Simulation summary

With HSE06, we obtain for the (110) surface of FePt2Zn (P4/mmm) (7.8 Å film) a computed band gap of 0.00 eV.
With HSE06, we obtain for the (100) surface of TaWN (#129) (7.7 Å slab) a computed band gap of 0.00 eV.
With HISS, we obtain for the (001) surface of Zr6NbRh5 (#71) (20.6 Å slab) a computed band gap of 0.00 eV.
With r²SCAN, we obtain for the (100) surface of Hf2Ta3Si4 (#14) (12.8 Å slab) a computed band gap of 0.00 eV.